DFT results

crystal & symmetry & case & method & remark & surface energy per unit area [J/m^2] \\
\hline
CaHfN2 & R-3m & (10-10) surface, 9.4 Å film & WC & doubtful: it includes the strain energy of another functional's geometry & 3.31 \\
Ta$_{2}$MoSi$_{2}$ & No. 127 & (100) surface, 6.5 Å thick film & r2SCAN+SOC & - & 2.51 \\
SrIrPdGa$_{2}$ & No. 129 & (100) surface, 4.3 Å thick film & PBEsol & - & 1.00 \\
LaNb$_{2}$O$_{6}$ & No. 12 & (110) surface, 14.7 Å thick film & HSE06 & doubtful: it includes the strain energy of another functional's geometry & 0.51 \\
MgAuAg$_{3}$ & No. 63 & (001) surface, 8.1 Å thick film & HSE06 & doubtful: it includes the strain energy of another functional's geometry & 0.97 \\
CuAl$_{3}$ & No. 166 & (11-20) surface, 7.0 Å thick film & PBEsol & - & 1.17 \\
Ta$_{2}$MnRu & No. 123 & (110) surface, 8.7 Å thick film & PBEsol & - & 2.71 \\
Sr3PdCu & P21/m & (010) surface, 8.3 Å film & r2SCAN & - & 0.66 \\
Pt$_{5}$Pd & No. 123 & (110) surface, 5.9 Å thick film & PBEsol & - & 2.21 \\
Na$_{5}$Cl$_{4}$Br & No. 12 & (010) surface, 8.0 Å thick film & PBEsol+D3(BJ) & doubtful: it includes the strain energy of another functional's geometry & 0.50 \\
Mg$_{3}$Zn$_{3}$S$_{5}$Se & No. 8 & (010) surface, 11.8 Å thick film & LDA & doubtful: it includes the strain energy of another functional's geometry & 0.69 \\
ZrAuIn & No. 186 & (11-20) surface, 6.9 Å thick film & HISS & doubtful: it includes the strain energy of another functional's geometry & 1.76 \\
TaWC$_{2}$ & No. 187 & (11-20) surface, 7.4 Å thick film & PET-MAD-S 1.6 (machine-learned potential) & - & 3.39 \\
Ti$_{3}$VC$_{2}$Sb$_{2}$ & No. 156 & (11-20) surface, 6.4 Å thick film & HSE06 & doubtful: it includes the strain energy of another functional's geometry & 1.81 \\
MgBeSe$_{2}$ & No. 122 & (110) surface, 8.0 Å thick film & LDA & doubtful: it includes the strain energy of another functional's geometry & 0.61 \\
ScRhPtZn & No. 216 & (110) surface, 4.4 Å thick film & LDA & doubtful: it includes the strain energy of another functional's geometry & 1.93 \\